We ran PBEsol on ScYO$_3$ (R32) and found that its ρ$_{calc}$ is 4.710 g cm⁻³, its average distance from each atom to its closest neighbor is 2.139 angstrom, its lattice parameter a is 5.545 angstrom, its c-axis lattice parameter is 14.45 angstrom and its average Y-site bond length (6 nearest neighbors) is 2.263 angstrom. Experimentally, ScYO3 (perovskite, Pnma) has a density of 4.931 g/cm³ (from unit-cell volume).